1. zircon-type lutetium orthovanadate: G0W0 with spin-orbit coupling calculated band gap 5.15 eV [expt.: band gap 3.8 eV (single crystal)]
2. monoclinic ScTe₂ [C2/m]: Boltzmann equation in r²SCAN share of the lattice thermal conductivity that is tunnelling between modes at 300 K by the Boltzmann equation in r2SCAN 1.67 %, mean width of the phonons, as a share of their frequency, in r2SCAN at 300 K 1.6 %
3. Sc2Fe3Ir [P63/mmc]: r²SCAN energy of formation -0.44 eV per atom
4. Rh3P2 [P-4m2]: LDA bulk modulus 250 GPa
5. orthorhombic Ca₃Zn [Cmcm]: PBEsol volume 32.8 Å³ per atom
6. (210)-oriented monoclinic Cd₂Si₂AsP₃ surface [C2]: r²SCAN surface energy 0.78 J/m²
7. hexagonal Hf₅Sb₃N [P6₃/mcm]: r²SCAN volume 19.0 Å³ per atom
8. cubic CaSc₂O₄ (calcium scandate) [Fd3̄m]: r²SCAN+U shear modulus 52 GPa, Young's modulus 139 GPa
9. Ga5As3Te3 [Pc]: rev-vdW-DF2 density 5.39 g/cm³, energy above competing phases 9 meV/atom
10. rosiaite-type calcium metaantimonate, gap: G0W0, wavelength: 589, thickness: 500: r²SCAN with independent particles and G0W0's gap spread of the onset of absorption between polarisations 0.08 eV, absorption coefficient at 589 nm 0.00 per μm, limiting solar efficiency of a film 500 nm thick 0.0 %, electronic permittivity by independent particles 3.10, Abbe number 60.4
11. AlVO3 [R-3]: Boltzmann equation in the hybrid HSE06 (remark: without scattering by spins) ratio of the best direction's lattice thermal conductivity to the worst's at 300 K by the Boltzmann equation in HSE06 1.11, lattice thermal conductivity in its worst direction at 300 K by the Boltzmann equation in HSE06 20.70 W/(m K), mean lattice thermal conductivity in HSE06 at 300 K 21.6 W/(m K)
12. rhombohedral Cu₉S₅ [R3̄m]: r²SCAN+rVV10 least plasma energy over polarisations 1.46 eV, ratio of the second-greatest to the greatest of the three principal plasma energies 1, share of sunlight that a flat surface absorbs 69 %, transmittance of daylight through a film 10 nm thick 49 %, plasmonic quality −ε1/ε2 at 633 nm 0.00, reflectance at 633 nm 32 %
13. YbCuAs2 [P4/nmm]: r²SCAN density 8.68 g/cm³, energy above competing phases -24 meV/atom, cohesive energy 3.70 eV/atom, states at Fermi level 0.79 per eV per atom
14. orthorhombic K₂NaInSb₂ [Cmce]: r²SCAN net moment 0.00 μB per atom
15. YSb3S6 [P21/m]: r²SCAN, on the structure from r²SCAN+rVV10 electronic permittivity in r2SCAN 8.96
16. SiSe [Pnma]: HSE06 with spin-orbit coupling calculated band gap 0.40 eV